Simulation summary

r²SCAN-L predicts that HfN4Ti3 (space group Pm-3m) has a volume of 10.2 Å³/atom.
r²SCAN gives La6Pb3N2 (space group I4/mmm) a volume of 30.4 Å³/atom.
r²SCAN predicts that CoFe5Ga6 (space group Cmmm) has a volume of 12.8 Å³/atom.
r²SCAN gives AsRhSr (space group P213) a volume of 23.2 Å³/atom.
r²SCAN gives CdIn2Rh4Ti (space group I4/mmm) a volume of 15.9 Å³/atom.
r²SCAN predicts that O10Sn3Ti2 (space group P42/mnm) has a volume of 11.4 Å³/atom.
r²SCAN predicts that CaAu2Si (space group Cmcm) has a volume of 20.9 Å³/atom.
r²SCAN gives Co3MoTi4 (space group P4/mmm) a volume of 14.0 Å³/atom.